Crystal	Space group	System	Method	Remark	Result
orthorhombic PtRhGe₂	Pmn2₁	Ag_Rh defect, 1 of 8 replaced	DFT-PBEsol	-	substitution energy 1.7 eV
Cu3AsS4	I-42m	Cd substituting for As, 1 in 4	optB88-vdW	doubtful: it includes the strain energy of another functional's geometry	substitution energy -0.8 eV
(010)-oriented monoclinic InAg₂Sr₂ surface	C2/c	6.1 Å thin film	mBEEF	doubtful	density of states within about 0.2 eV of the Fermi level 0.591 states/eV per atom
monoclinic OsCs₂O₂F₄	C2/m	neutral Fᵢ defect, 36-atom simulation cell	DFT (r2SCAN)	-	net spin moment of the cell 1 μB
rhombohedral AuPt₃NiSc	R3m	-	DFT (r2SCAN)	-	density of states within about 0.4 eV of the Fermi level 0.643 states/eV per atom; shear modulus (Hill average) 78.33 GPa; Young's modulus (Hill average) 207.6 GPa; Poisson's ratio (Hill average) 0.325; longitudinal speed of sound in a polycrystal 4.438 km/s; transverse speed of sound in a polycrystal 2.258 km/s
(112̄0)-oriented hexagonal Au₂Sr₂PAs surface	P6̄m2	6.6 Å thin film	sX-LDA	-	ionization potential 4.2 eV
orthorhombic VCa₃N₃	Cmcm	-	TM	-	theoretical widest gap near the Fermi level 0.780 eV; theoretical gap between filled and empty levels 0.780 eV
(101̄0)-oriented hexagonal SnPtLu surface	P6̄2m	12.8 Å thin film	DFT-PBEsol	-	work function 3.7 eV
monoclinic MoK₂Cl₄Br₂	C2/m	-	hybrid DFT (HSE06)	-	largest spin moment on one atom 1.516 μB
rhombohedral GaIn₃P₂Sb₂	R3m	neutral In_Ga defect, 32-atom simulation cell, with respect to the elemental phases	DFT-PBEsol	-	formation energy 0.3 eV
(100)-oriented tetragonal FeCuSb surface	P4/nmm	9.6 Å thin film	r²SCAN+rVV10	-	work function 4.5 eV
monoclinic Ti₃SiO₈	P2/m	Bi_Si defect, 1 of 4 replaced	PET-OMat-S (machine-learned potential)	-	substitution energy 5.3 eV
tetragonal BiIn₉Mg₂	P4/mmm	Ca_Mg defect, 1 of 4 replaced	MACE-MPA-0 (machine-learned potential)	-	substitution energy -1.1 eV
AgCu2	I4/mmm	neutral Cu vacancy, 27-atom cell, Cu-rich	DFT-PBEsol	-	formation energy 0.9 eV
Cs2Rh2NiS4	-	(110) film, about 8 Å thick (on the ordered crystal's own axes), with Te for the outermost S	hybrid DFT (HSE06)	doubtful	electron affinity 3.4 eV
tetragonal Cu₆Pt	I4/mmm	neutral Cᵢ defect, Pt-rich environment, 35 atoms per supercell	DFT-PBEsol	-	formation energy 1.9 eV
tetragonal Al₇GaLa₂	P4̄m2	neutral Vac_La defect, 30-atom simulation cell, with respect to the elemental phases	PET-MAD-S 1.6 (machine-learned potential)	-	formation energy 3.7 eV
(010)-oriented orthorhombic In₃AgAu₂YCa₂ surface	Amm2	6.8 Å thin film	MGGAC	-	work function 3.1 eV
monoclinic Zn₂MgO₃	Pm	Cd_Zn defect (site 4 of 4), 1 of 16 replaced	DFT (r2SCAN)	-	substitution energy 1.1 eV
(101̄0)-oriented trigonal Sn₂InPd₂Au surface	P3̄m1	11.9 Å thin film	DFT (r2SCAN)	-	density of states within about 0.2 eV of the Fermi level 0.379 states/eV per atom
(100)-oriented monoclinic SrSeO₃ surface	P2₁/m	12.6 Å thin film	DFT-PBEsol	-	ionization potential 5.3 eV
cubic WV₃	Fm3̄m	neutral vanadium-on-W antisite defect, 32-atom simulation cell	DFT (r2SCAN)	doubtful: the average over energy may be far from the value at the Fermi level itself, and can even change the other way	density of states within about 0.4 eV of the Fermi level 1.359 states/eV per atom
TaSn2	Fddd	-	hybrid DFT (HSE06)	doubtful: it includes the strain energy of another functional's geometry	formation energy -0.1 eV/atom
orthorhombic MoZrGe	Pnma	-	r²SCAN+SOC	doubtful: it includes the strain energy of another functional's geometry	formation energy -0.7 eV/atom
tetragonal InPt₂ScSr	I4̄m2	Hg_In defect, 1 of 5 replaced	hybrid DFT (HSE06)	-	density of states within about 0.4 eV of the Fermi level 0.486 states/eV per atom
V5Ru3	Cmmm	-	DFT (r2SCAN)	-	theoretical band gap 0.0 eV
Ta2WVS8	P3m1	Sb substituting for S (site 6 of 8), 1 in 24	DFT (r2SCAN)	-	density of states within about 0.4 eV of the Fermi level 0.429 states/eV per atom; spin polarisation near the Fermi level -18.15 %; net spin moment of the cell 7.14 μB; largest spin moment on one atom 1.021 μB
Sr4Cu2Al3	C2/m	(110) surface, 7.8 Å film	DFT (r2SCAN)	-	surface energy 0.7 J/m2
(112̄0)-oriented rhombohedral ZnGdPO surface	R3̄m	3.9 Å thin film	hybrid DFT (HSE06)	-	electron affinity 2.5 eV
L10 PtCo	P4/mmm	Mn_Pt defect, doped with 12.5% manganese	PBEsol+DMFT	-	largest lasting moment of a d shell in the paramagnet 3.610 μB; largest instantaneous moment of a d shell 3.769 μB
CaGeO₃ wollastonite	P1̄	Bi_Ge defect (site 2 of 3), 1 of 6 replaced	OFR2	-	net spin moment of the cell 1 μB; largest spin moment on one atom 0.371 μB
tetragonal Al₄CuPd₃La₂	P4̄m2	-	DFT (r2SCAN)	-	lattice constant a 4.399 Å; lattice constant c 10.09 Å